Within HSE06+BSE, ordered Mg0.5Cd0.5Se (#38) (+1% equibiaxial strain in (100)) is found to have a median of the energy distribution of optical transitions of 5.134 eV.

Within DFT (PBEsol), Bi2LaInO6 (R3) is found to have a median of the energy distribution of optical transitions of 5.773 eV.

MgHfF6 (P-31c) was studied in HSE06+BSE, where its median of the energy distribution of optical transitions equals 13.16 eV.

Within r2SCAN meta-GGA, FrK2AgAu2Sb2 (C2/m) is found to have a median of the energy distribution of optical transitions of 3.114 eV.

Within r2SCAN meta-GGA, chalcopyrite GaAgSe2 (#122) (+3.38% shear deformation between [001] and [110]) is found to have a median of the energy distribution of optical transitions of 4.828 eV, a ΔE vs. the undeformed cell of 1.895 meV/atom and a τ of 0.738 GPa.

BaGeAs2O8 (#12) (+1.6% equibiaxial strain in (001)) was studied in r2SCAN meta-GGA, where its median of the energy distribution of optical transitions equals 10.62 eV, its ΔE vs. the undeformed cell equals 3.804 meV/atom and its mean in-plane stress (negative in compression) equals 2.976 GPa.

BaRbP (#216) (at the lattice parameters of KBaP) was studied in r2SCAN meta-GGA, where its median of the energy distribution of optical transitions equals 3.819 eV.

SiO2 (#182) was studied in HSE06+BSE, where its median of the energy distribution of optical transitions equals 11.24 eV.

CaAg2SiS4 (#31) (+1.5% equibiaxial strain in (001)) was studied in DFT (PBEsol), where its median of the energy distribution of optical transitions equals 5.502 eV, its ΔE vs. the undeformed cell equals 2.228 meV/atom and its mean in-plane stress (negative in compression) equals 1.107 GPa.

Within DFT (PBEsol), SnAg3F7 (#160) is found to have a median of the energy distribution of optical transitions of 7.035 eV.

Within DFT (PBEsol), W3MoO12 (I4mm) (-1.2% uniaxial strain along [100]) is found to have a median of the energy distribution of optical transitions of 4.449 eV, a ΔE vs. the undeformed cell of 3.090 meV/atom and a uniaxial stress σ (positive in tension) of -5.778 GPa.

Within r2SCAN meta-GGA, 3R-AlAgO2 (-0.75% [11-20] uniaxial strain) is found to have a median of the energy distribution of optical transitions of 5.380 eV, a ΔE vs. the undeformed cell of 0.621 meV/atom and a uniaxial stress σ (positive in tension) of -2.232 GPa.

post-perovskite MgGeO3 (#63) was studied in r2SCAN meta-GGA, where its median of the energy distribution of optical transitions equals 11.62 eV.

Within HSE06 hybrid DFT, GaScRbF7 (#74) is found to have a median of the energy distribution of optical transitions of 15.94 eV.

ZnMgC (#215) was studied in r²SCAN0, where its median of the energy distribution of optical transitions equals 6.281 eV.

Within HSE06+BSE, Mg2FeH6 (Fm-3m) is found to have a median of the energy distribution of optical transitions of 8.002 eV.

Within evGW0@r²SCAN, WTeO6 (R-3) is found to have a median of the energy distribution of optical transitions of 7.379 eV.

MoMgN2 (#186) was studied in DFT (PBEsol), where its median of the energy distribution of optical transitions equals 3.879 eV.

Within r2SCAN meta-GGA, tetragonal WO3 (#130) is found to have a median of the energy distribution of optical transitions of 5.148 eV.

Within DFT (PBEsol), ZnN4H8Cl2 (#12) is found to have a median of the energy distribution of optical transitions of 9.630 eV.

Within DFT (PBEsol), Cu2MgGeSe4 (#82) is found to have a median of the energy distribution of optical transitions of 2.103 eV.

ordered GaP0.75As0.25 (#121) (at the lattice parameters of Ga4P3Sb) was studied in r2SCAN meta-GGA, where its median of the energy distribution of optical transitions equals 4.477 eV.

InSc2Y2N5 (#71) was studied in r2SCAN meta-GGA, where its median of the energy distribution of optical transitions equals 5.253 eV and its energy difference ΔE with respect to the Imm2 ordered configuration equals 5.496 meV/atom.

Within rev-vdW-DF2, SiCl4 (#15) is found to have a median of the energy distribution of optical transitions of 10.10 eV.